Task: estimate the HSE06 result for the (100) surface of BaSO4 (space group Pnma) (13.3 Å film).
Answer: calculated lowest direct bandgap 5.748 eV

Q: What does HISS give for the GaAl2N2P(11-20) surface (space group P3m1, No. 156) (d_slab = 8.3 Å)?
A: The calculated lowest direct bandgap is 1.813 eV.

Q: What does HISS give for a (1 1 0) slab of silver(I) chloride (AgCl) (space group P4_2/mnm, No. 136) (d_slab = 12.5 Å) (remark: doubtful: the cells may differ in a second way, such as a distortion that only some of them made, so their differences needn't come from the stated change)?
A: The calculated lowest direct bandgap is 3.448 eV.
As measured, bulk AgCl (Fm-3m) has a smallest direct gap of 5.15 eV (single crystal, direct transition at zone centre).

Task: estimate the PBEsol result for the SrAu2SiSe4(1 0 0) surface (space group I222, No. 23) (d_slab = 13.1 Å).
Answer: calculated lowest direct bandgap 1.443 eV